Simulation summary

Compound	Symmetry	Case	Theory	Result	observed
copper aluminum ditelluride	I$\bar{4}$2d	Re incorporated on the Al sublattice, site fraction 1/8	HSE06	theoretical largest gap near E$_F$ 1.136 eV; theoretical E$_{LUMO}$ − E$_{HOMO}$ 1.136 eV	undoped CuAlTe2 (chalcopyrite, I-42d): band gap = 2.06 eV (300 K)
rubidium sodium sulfide (RbNaS)	P4/nmm	(100) face, slab thickness = 11.6 Å	SCAN	theoretical bandgap 2.35 eV	-
intermetallic PdSn	P6$_3$/mmc	(10$\bar{1}$0) face, slab thickness = 7.1 Å	HISS	theoretical bandgap 0.00 eV	bulk PdSn (B31, Pnma): band gap = 0 eV (a metal, no gap)
Rb2TeO2F4	C2/m	(110) surface, 20.7 Å film	r2SCAN+D4	surface formation energy 0.27 J m⁻²	-
Zr$_7$C$_3$N$_4$	Cm	Si incorporated on the C sublattice (site 2 of 3), site fraction 1/9	PBEsol	ΔE$_{sub}$ 3.21 eV	-
NiAuSn3	P21/c	(110) surface, 9.2 Å film	HISS	theoretical bandgap 0.00 eV	-
intermetallic Ag$_2$Cu$_3$	R$\bar{3}$m	(10$\bar{1}$1) face, slab thickness = 4.7 Å	r²SCAN	average nearest-neighbor distance 2.498 Å; vertical distance between the film's topmost and bottommost nuclei 3.558 Å; shortest interatomic contact 2.427 Å	-
ScV2Ga4	I4/mmm	(101) surface, 12.0 Å film	r²SCAN	average nearest-neighbor distance 2.569 Å; vertical distance between the film's topmost and bottommost nuclei 10.57 Å; shortest interatomic contact 2.407 Å	-